| Compound | Space group | System | Method | Remark | Result |
|---|---|---|---|---|---|
| ordered Pt$_{2}$Si$_{0.5}$Ge$_{0.5}$ | Cmmm | - | r2SCAN | - | electronic density of states near the Fermi level (within about 0.4 eV) 0.257 states/eV per atom |
| Li2HCl | R-3m | (11-20) surface, 15.0 Å film | PBE | doubtful: it includes the strain energy of another functional's geometry | surface energy per unit area 0.24 J/m^2 |
| CoSi$_{2}$ (cobalt disilicide) | - | slab cut parallel to the (110) plane, about 9 Å thick, with Ti for the outermost Si | PBEsol | - | magnetization M 0.03 Bohr magnetons per atom |
| Mn$_{4}$Ru$_{2}$SiGe | P-4m2 | - | vdW-DF | doubtful | electronic density of states near the Fermi level (within about 0.4 eV) 0.490 states/eV per atom; largest local spin magnetic moment μ$_{spin}$ 2.620 μ_B |